First-principles data

Crystal, Space group, System, Method, Remark, Axial ⁹¹Zr hyperfine coupling b (A∥ = a + 2b) [MHz]
baddeleyite (zirconia), -, "oxygen divacancy, charge +1, spin 1/2, on the O site with 4 Zr at a mean 2.21 Å and the O site with 3 Zr at a mean 2.09 Å, about C1 symmetry, nucleus: Zr with 7 O at 2.05 to 2.28 Å, 6.3 Å from the atom with the most spin", HSE, "hardly checked against measurements for such a metal; the orbital term is left out, and may be large; the isotropic part lacks core polarization", -0.52
HZO, #7, "missing Hf atom, polar orthorhombic phase, Hf and Zr in alternate (001) planes, charge -1, spin 1/2, about C1 symmetry, nucleus: Zr with 7 O at 2.07 to 2.42 Å, 3.26 Å from the atom with the most spin", HSE, the state is in doubt; the isotropic part lacks core polarization, 0.09